Calculated properties

r²SCAN+rVV10 predicts that KNaBiS2 in Pc has a total magnetic moment per atom of 0.00 μ_B/atom.

DFT-HSE06 gives PdF2 in P21/c a total magnetic moment per atom of 0.00 μ_B/atom.

DFT-r2SCAN gives ScHf2Ti6N11 in C2/m a total magnetic moment per atom of 0.00 μ_B/atom.

DFT-r2SCAN gives La4Pt9Ga24 in C2/m a total magnetic moment per atom of 0.00 μ_B/atom.

DFT-r2SCAN predicts that FeCo4Ga5 in P4/mmm has a total magnetic moment per atom of 0.00 μ_B/atom.

DFT-r2SCAN predicts that K2MgAuAs in P63/mmc has a total magnetic moment per atom of 0.00 μ_B/atom.

DFT-r2SCAN predicts that Ca3Cu4MgN4 in P-4m2 has a total magnetic moment per atom of 0.00 μ_B/atom.

DFT-r2SCAN gives Mg3Pt17Ga4 in Pmmm a total magnetic moment per atom of 0.00 μ_B/atom.

DFT-r2SCAN gives MgAl3 in Pm-3m a total magnetic moment per atom of 0.00 μ_B/atom.

DFT-r2SCAN gives RbKSi2 in I41/acd a total magnetic moment per atom of 0.00 μ_B/atom.

DFT-r2SCAN gives YSc4N5 in R-3m a total magnetic moment per atom of 0.00 μ_B/atom.

r²SCAN+rVV10 predicts that CdTe in I-43d has a total magnetic moment per atom of 0.00 μ_B/atom.

DFT-r2SCAN gives Pu4Ge3 in I-43d a total magnetic moment per atom of 2.88 μ_B/atom.

DFT-r2SCAN predicts that CrSi2-type WAl2 in P6222 has a total magnetic moment per atom of 0.00 μ_B/atom.

DFT-r2SCAN gives LiNb7O12 in P21/c a total magnetic moment per atom of 0.00 μ_B/atom.

r²SCAN+U gives Cu2Ni4(TeO6)(TeO3)2 in P21212 a total magnetic moment per atom of 0.00 μ_B/atom.